Li<sub>6</sub>O<sub>4</sub>Zn (P4<sub>2</sub>/nmc), (001) biaxial strain, ε<sub>∥</sub> = +1.5%, ε<sub>⊥</sub> = 0; PET-OMAD-S (machine-learned potential); total energy per atom referenced to zero strain: 2.731 meV per atom; average in-plane normal stress (+ tensile, − compressive): 3.199 GPa
Hg<sub>3</sub>S<sub>5</sub>SeZn<sub>3</sub> (P3m1), -2% (0001) biaxial strain; WC; total energy per atom referenced to zero strain: 5.525 meV per atom; average in-plane normal stress (+ tensile, − compressive): -1.973 GPa
LaLuRu<sub>6</sub>Si<sub>4</sub> (P6/mmm), -3% (0001) biaxial strain; DFT-PBEsol (remark: doubtful); total energy per atom referenced to zero strain: 30.88 meV per atom
L21 AlFe<sub>2</sub>Nb, -1.5% (001) biaxial strain; DFT-PBEsol; total energy per atom referenced to zero strain: 8.732 meV per atom; average in-plane normal stress (+ tensile, − compressive): -7.139 GPa
gamma-InSe, +1% [0001] uniaxial strain; optB88-vdW; total energy per atom referenced to zero strain: 0.266 meV per atom; applied uniaxial stress (σ > 0 for tension): 0.269 GPa
PbSi5C6 (P3m1), -2.4% biaxial strain in the (0001) plane; PET-OMat-S (machine-learned potential); total energy per atom referenced to zero strain: 19.26 meV per atom; average in-plane normal stress (+ tensile, − compressive): -11.64 GPa
B3 BeSe, +2% [110] uniaxial strain; MS2; total energy per atom referenced to zero strain: 2.958 meV per atom; applied uniaxial stress (σ > 0 for tension): 2.808 GPa
HfS<sub>2</sub>Se<sub>2</sub>Zr, sheet, biaxially strained in plane by -1%; MACE-MPA-0 (machine-learned potential); total energy per atom referenced to zero strain: 2.024 meV per atom; mean in-plane stress (σ<sub>xx</sub> + σ<sub>yy</sub>)/2 (negative in compression): -0.824 N/m
ordered Si<sub>2.5</sub>Ge<sub>0.5</sub>C<sub>2</sub> (Cm), [100], [010] shear strain component = +4.5%; GFN1-xTB (tight binding); total energy per atom referenced to zero strain: 6.165 meV per atom; shearing stress (τ): 3.292 GPa
CoFeGa<sub>2</sub> (P4/mmm), -3.6% [110] uniaxial strain; DFT-PBEsol (remark: doubtful); total energy per atom referenced to zero strain: 13.40 meV per atom
NaSb<sub>2</sub>Se<sub>4</sub>Tl (C2/m), -1% [001] uniaxial strain; SevenNet-0 (machine-learned potential); total energy per atom referenced to zero strain: 0.259 meV per atom; applied uniaxial stress (σ > 0 for tension): -0.292 GPa
rutile GeO2 (P42/mnm), +1.2% biaxial strain in the (001) plane; DFT-PBEsol; total energy per atom referenced to zero strain: 2.593 meV per atom; average in-plane normal stress (+ tensile, − compressive): 4.014 GPa
ordered Mg<sub>0.5</sub>Zn<sub>0.5</sub>Cl<sub>2</sub> (C2/m), +1.6% (100) biaxial strain; r2SCAN+D4 (remark: doubtful: it includes the strain energy of another functional's geometry); total energy per atom referenced to zero strain: 3.741 meV per atom
TaNbCo6 (P-6m2), +1.2% uniaxial strain along [1-100]; SevenNet-0 (machine-learned potential); total energy per atom referenced to zero strain: 0.666 meV per atom; applied uniaxial stress (σ > 0 for tension): 1.491 GPa
ordered W<sub>0.5</sub>Mo<sub>0.5</sub>Se<sub>2</sub>, sheet, biaxially strained in plane by +1%; PET-OMat-S (machine-learned potential); total energy per atom referenced to zero strain: 2.515 meV per atom; mean in-plane stress (σ<sub>xx</sub> + σ<sub>yy</sub>)/2 (negative in compression): 1.243 N/m
C<sub>3</sub>GeSi<sub>4</sub> (P-43m), uniaxial [111] strain of +2%, laterally clamped; DFT-PBE; total energy per atom referenced to zero strain: 5.083 meV per atom; applied uniaxial stress (σ > 0 for tension): 6.351 GPa
Ga2AlP3 (Imm2), +4.5% shear strain between [001] and [100]; GFN1-xTB (tight binding); total energy per atom referenced to zero strain: 6.955 meV per atom; shearing stress (τ): 2.252 GPa
AlAs<sub>2</sub>In<sub>5</sub>P<sub>4</sub> (P3m1), (0001) biaxial strain, ε<sub>∥</sub> = -3%, ε<sub>⊥</sub> = 0; DFT-PBEsol; total energy per atom referenced to zero strain: 24.77 meV per atom; average in-plane normal stress (+ tensile, − compressive): -5.423 GPa
Sb<sub>2</sub>Te<sub>3</sub>, sheet, biaxially strained in plane by -1%; PBE+D3(BJ); total energy per atom referenced to zero strain: 1.871 meV per atom; mean in-plane stress (σ<sub>xx</sub> + σ<sub>yy</sub>)/2 (negative in compression): -0.834 N/m
MgZnO2 (R3m), +2% biaxial strain in the (10-10) plane, other dimensions held; rigid-ion Morse (force field); total energy per atom referenced to zero strain: 8.587 meV per atom; average in-plane normal stress (+ tensile, − compressive): 5.534 GPa
ordered Ge<sub>0.375</sub>Si<sub>0.625</sub> (Amm2), -1% (100) biaxial strain; SevenNet-0 (machine-learned potential); total energy per atom referenced to zero strain: 1.909 meV per atom; average in-plane normal stress (+ tensile, − compressive): -1.456 GPa
Si<sub>8</sub>Ti<sub>3</sub>V (Amm2), -1.6% (001) biaxial strain; PET-OMat-S (machine-learned potential); total energy per atom referenced to zero strain: 7.483 meV per atom; average in-plane normal stress (+ tensile, − compressive): -5.550 GPa
gray selenium (Se), uniaxial [11-20] strain of -2.25%, laterally clamped; r2SCAN+rVV10; total energy per atom referenced to zero strain: 1.247 meV per atom; applied uniaxial stress (σ > 0 for tension): -0.587 GPa
Mo<sub>4</sub>SSe<sub>6</sub>Te (Pm), uniaxial [010] strain of +4.5%, laterally clamped; DFT (LDA); total energy per atom referenced to zero strain: 21.60 meV per atom; applied uniaxial stress (σ > 0 for tension): 7.301 GPa
MgCdTe2 (I-42d), +3% uniaxial strain along [001], other dimensions held; PBE0 (remark: doubtful: it includes the strain energy of another functional's geometry); total energy per atom referenced to zero strain: 0.602 meV per atom
CrSb2 (Fdd2), +3% biaxial strain in the (010) plane, other dimensions held; DFT-PBE (remark: doubtful); total energy per atom referenced to zero strain: 20.06 meV per atom
Cs<sub>4</sub>Cu<sub>6</sub>Te<sub>5</sub> (P31m), (11-20) biaxial strain, ε<sub>∥</sub> = +2.4%, ε<sub>⊥</sub> = 0; DFT-PBE; total energy per atom referenced to zero strain: 1.645 meV per atom; average in-plane normal stress (+ tensile, − compressive): 0.309 GPa
Sn7Si (P3m1), +1.5% biaxial strain in the (0001) plane; DFT (LDA); total energy per atom referenced to zero strain: 4.816 meV per atom; average in-plane normal stress (+ tensile, − compressive): 1.564 GPa
ordered HgSe<sub>0.8</sub>Te<sub>0.2</sub> (I-4m2), +2% [001] uniaxial strain; r2SCAN+D4; total energy per atom referenced to zero strain: 0.753 meV per atom; applied uniaxial stress (σ > 0 for tension): 0.410 GPa
H<sub>2</sub>O (P4<sub>2</sub>nm), +1.2% [001] uniaxial strain; DFT (LDA); total energy per atom referenced to zero strain: 0.074 meV per atom; applied uniaxial stress (σ > 0 for tension): 0.475 GPa
GeTi3O8 (P312), -4.5% uniaxial strain along [0001]; DFT (LDA); total energy per atom referenced to zero strain: 10.28 meV per atom; applied uniaxial stress (σ > 0 for tension): -2.935 GPa
CrMoN<sub>4</sub>W<sub>2</sub> (P-3m1), -2% [0001] uniaxial strain; SevenNet-0 (machine-learned potential); total energy per atom referenced to zero strain: 7.014 meV per atom; applied uniaxial stress (σ > 0 for tension): -10.70 GPa